First-principles data

Task: estimate the r2SCAN+rVV10 result for ErZrSbO5 (space group Pbca, orthorhombic) (ISPIN = 1).
Answer: volume 14.4 Å³ per atom